Calculated properties

Measurements on unstrained SiC (15R, R3m) find a = 3.08, c = 37.82 Å and a density of 3.21 g/cm³. 15R-SiC (+1% biaxial strain in the (0001) plane) was studied in r2SCAN, where its lattice parameter a equals 3.109 Å, its c-axis lattice parameter equals 37.71 Å, its D_calc equals 3.164 g cm⁻³, its average nearest-neighbor distance ⟨dNN⟩ equals 1.893 Å, its minimum distance from C to its nearest neighbors equals 1.890 Å and its longest C–X distance (X = first-shell neighbor) equals 1.901 Å.